Calculated properties

## Pd4Ni2Ge2Si in Amm2, #38
HSE06 hybrid DFT results
calculated E_gap: 0.00 eV